Compound	Symmetry	Case	Theory	Remark	Result	experimental value
CdSSe2Zn2	I-4m2	-	PBEsol	-	hole mass (harmonic mean over directions) 0.231 m_e; shear modulus (Hill average) 23.82 GPa; Young's modulus (Hill average) 63.62 GPa; elastic constant C11 103.3 GPa; elastic constant C12 33.97 GPa	-
Nb3Ru4Sb4Ta	P-43m	-	PBEsol	-	hole mass (harmonic mean over directions) 0.662 m_e; shear modulus (Hill average) 72.47 GPa; Young's modulus (Hill average) 192.7 GPa; highest zone-centre vibration of the computed cell 255.7 cm⁻¹; energy of mixing from TaRuSb and NbRuSb in the F-43m structure -0.758 meV/atom; Poisson's ratio (Hill average) 0.330	-
InAl2PAs2	I-4m2	+1.5% biaxial strain in the (001) plane, other dimensions held	LDA	-	hole mass (harmonic mean over directions) 0.189 m_e; energy relative to the unstrained cell 5.232 meV/atom; mean in-plane stress, positive in tension 2.339 GPa	-
wurtzite aluminum nitride	-	-	LDA	-	hole mass (harmonic mean over directions) 0.675 m_e	-
rock-salt NaF	Fm-3m	-1% uniaxial strain along [110]	PBE	-	hole mass (harmonic mean over directions) 2.486 m_e; energy relative to the unstrained cell 0.229 meV/atom; uniaxial stress, positive in tension -0.722 GPa	-
rutile SnO2	P42/mnm	at 12 GPa	GLLB-SC	-	hole mass (harmonic mean over directions) 1.279 m_e	-
CuAu-ordered AlGaN2	-	-	PBEsol	-	hole mass (harmonic mean over directions) 0.511 m_e; shear modulus (Hill average) 111.4 GPa; Young's modulus (Hill average) 280.7 GPa; elastic constant C11 382.1 GPa; elastic constant C12 51.34 GPa	-
O3-NaRhO2	R-3m	-1.5% biaxial strain in the (0001) plane	revPBE	-	hole mass (harmonic mean over directions) 3.847 m_e; energy relative to the unstrained cell 4.682 meV/atom; mean in-plane stress, positive in tension -4.227 GPa	-
AlN2Sc	R3m	+1.6% [1-100] uniaxial strain	PBEsol	-	hole mass (harmonic mean over directions) 2.076 m_e; shear modulus (Hill average) 57.23 GPa; Young's modulus (Hill average) 153.6 GPa; energy relative to the unstrained cell 1.895 meV/atom; uniaxial stress, positive in tension 3.197 GPa	-
chalcopyrite-type LiN2P	-	+2% [100] uniaxial strain	PBE	doubtful	hole mass (harmonic mean over directions) 1.185 m_e	-
fluorite-type strontium fluoride	-	pressure: 15 GPa	PBE	doubtful	hole mass (harmonic mean over directions) 1.996 m_e	-
antifluorite rubidium telluride	-	-	PBE	doubtful	hole mass (harmonic mean over directions) 2.365 m_e	-
Ga2InP3	P3m1	-	PBEsol	-	hole mass (harmonic mean over directions) 0.195 m_e	-
rock-salt lead selenide	-	+1.5% [001] uniaxial strain	PBEsol	doubtful: the gap is so narrow that the bands may be inverted	hole mass (harmonic mean over directions) 0.092 m_e	unstrained PbSe (Fm-3m): hole mass = 0.34 m_e (weighted average)
ScYGaN3	P3m1	-	PBE	-	hole mass (harmonic mean over directions) 0.636 m_e	-
α-germanium telluride	R3m	ε_biax = +1% in the (0001) plane	r2SCAN	-	hole mass (harmonic mean over directions) 0.199 m_e; energy relative to the unstrained cell 1.527 meV/atom; mean in-plane stress, positive in tension 0.928 GPa	GeTe (R3m): hole mass = 0.3 m_e (2e+20 carriers per cm³, density-of-states)
InAl2P2As	I-4m2	-	mBJ	-	hole mass (harmonic mean over directions) 0.344 m_e	-
sphalerite (zinc sulfide)	-	ε_biax = +3% in the (001) plane	PBEsol	-	hole mass (harmonic mean over directions) 0.360 m_e; energy relative to the unstrained cell 8.438 meV/atom	unstrained ZnS (zincblende, F-43m): hole mass = 0.59 m_e (300 K)
B1 lithium fluoride	-	pressure: 3 GPa	LDA	doubtful: the pseudopotential, basis or grid may have caused an error	hole mass (harmonic mean over directions) 2.532 m_e	-
ZnTe (zinc telluride)	F-43m	ε_biax = -0.5% in the (110) plane	PBEsol+D3(BJ)	-	hole mass (harmonic mean over directions) 0.195 m_e; energy relative to the unstrained cell 0.449 meV/atom; mean in-plane stress, positive in tension -0.523 GPa	unstrained ZnTe (F-43m): hole mass = 0.6 m_e (300 K)
InAlN2	R3m	+1.6% biaxial strain in the (0001) plane	r2SCAN	-	hole mass (harmonic mean over directions) 0.406 m_e; energy relative to the unstrained cell 6.854 meV/atom; mean in-plane stress, positive in tension 5.348 GPa	-
cubic perovskite rubidium zinc fluoride	Pm-3m	-	PBE	doubtful	hole mass (harmonic mean over directions) 1.175 m_e	-
GeSi3	P3m1	-1.5% [0001] uniaxial strain	SCAN	-	hole mass (harmonic mean over directions) 0.219 m_e; energy relative to the unstrained cell 3.122 meV/atom; uniaxial stress, positive in tension -3.216 GPa	-
AgNO3	R-3c	-	PBEsol	-	hole mass (harmonic mean over directions) 2.274 m_e; shear modulus (Hill average) 9.94 GPa; Young's modulus (Hill average) 27.83 GPa; elastic constant C11 72.68 GPa; elastic constant C12 49.56 GPa	-